crystal	symmetry	theory	result
orthorhombic Ba<sub>3</sub>InAlGe<sub>2</sub>	#44	r2SCAN meta-GGA	closest Al–Ge contact distance 2.61 Å; closest In–Al contact distance 2.68 Å; closest In–Ge contact distance 2.73 Å; closest Ba–Al contact distance 3.50 Å; closest Ba–Ge contact distance 3.52 Å; closest Ba–In contact distance 3.58 Å
monoclinic Cu<sub>3</sub>Al<sub>14</sub>Se<sub>24</sub>	#8	r2SCAN meta-GGA	closest Cu–Se contact distance 2.32 Å; closest Al–Se contact distance 2.36 Å